DFT results

With DFT-PBE, we obtain for ordered ZnSe0.5Te0.5 (P3m1, no. 156) (+3% uniaxial strain parallel to [0001]) a strain energy of 5.903 meV/atom and a uniaxial normal stress (compression negative) of 2.489 GPa.
Calculations on BiMn2SbO6 (R3) (+2.25% biaxial strain in the (0001) plane, other dimensions held) with DFT-PBEsol yield a magnetization M of 0.8 μ_B/atom.
With PBE0, we obtain for In2GaPSb2 (I-4m2) (+2% uniaxial strain along [001]) a computed minimum direct band gap of 0.919 eV.
With LAK, we obtain for InScO3 (P3m1) a lowest zone-center optical phonon frequency (negative if imaginary) of 112.8 1/cm.